DFT results

MgS (space group P63mc), neutral Mg vacancy (site 1 of 2), 32-atom cell, S-rich by PBE+D3 (remark: doubtful: it includes the strain energy of another functional's geometry) → E$_f$ 3.0 eV
LuTe$_2$ (space group P4/nmm, tetragonal), neutral Lu self-interstitial, 24-atom cell, Te-rich growth conditions by PET-OMat-S (machine-learned potential) → E$_f$ 4.9 eV
PtPdSi$_2$ (space group P2$_1$/m, monoclinic), neutral missing Si atom (site 1 of 2), 32-atom supercell, referenced to the pure elements by PET-OMat-S (machine-learned potential) → E$_f$ 1.0 eV
NbWAlC (space group P$\bar{6}$m2, hexagonal), neutral Nb-on-W antisite, 32-atom supercell, referenced to the pure elements by PBE → E$_f$ -1.2 eV